DFT results

## thermal ALD of Ir on Ir(111) from Ir(Me-amd)(CO)2, then Zn(C2H5)2, doses: 10 Pa for 2 s then 100 Pa for 10 s, with 5 s purges, Me-amd: N,N'-dimethylacetamidinate
a mean-field microkinetic model on r²SCAN+rVV10//rev-vdW-DF2 (worse than guessing on published processes) results
remark: this model missed its lab check; the model has no sink for the precursor's carbon, so any that stays limits growth; the cycles deposit an excess of the co-reactant's metal, with solid C favoured; the co-reactant alone keeps depositing its own metal; the outcome rests on a by-product's vapour pressure, which is very unsure
net Ir deposition per ALD cycle at 200 °C: 0.00 atoms/nm²